DFT results

Formula & System & Theory & Remark & Result \\
\hline
Si(001)-2×1, otherwise covered with H, at +3.0% in-plane strain & reaction Cl* + H* → HCl(g) (recombinative desorption) with one atom from each of two neighbouring top atoms that aren't dimerised (SiH-Cl and SiH-H), 2.51 nm² cell & rev-vdW-DF2//r2SCAN+rVV10 & r2SCAN+rVV10 missed its lab check on barriers; a lower path may exist & activation energy E$_a$ 2.01 eV; backward barrier from the adsorbed products 1.18 eV \\
α-cristobalite SiO$_2$(101) with 4.9 Q3 silanols (single Si-OH) per nm² & reaction O-H* + SiMe3Cl + NMe3 → O-SiMe3* + NMe3·HCl (first ligand exchange), 1.63 nm² cell & rev-vdW-DF2//r2SCAN+rVV10 & r2SCAN+rVV10 missed its lab check on barriers; a lower path may exist; the relay never takes the proton & surface reaction barrier from the adsorbed reactant, E$_{act}$ 1.10 eV; E$_{TS}$ − E(separated reactants) -0.29 eV; backward barrier from the adsorbed products 1.05 eV \\
amorphous Si$_3$N$_4$, surface groups: 4.3 NH$_2$/nm² + 4.3 NH/nm² & reaction N-H* + Hf(OtBu)4 → N-Hf(OtBu)3* + tBuOH (Hf(OtBu)4 = tetrakis(tert-butoxo)hafnium) at a full inhibitor layer of butanal (bound by butanal → C4H8O*; 0.9 per nm²), 1.16 nm² cell & r2SCAN+rVV10 & not checked against measurements; an unconfirmed saddle; crowded by its periodic images; its edge-sharing tetrahedra may be unusually reactive; one patch of a glass that a learned potential made; the slab has a lower form & E$_{TS}$ − E$_{IS}$, with the adsorbed state as initial state (IS) 0.64 eV \\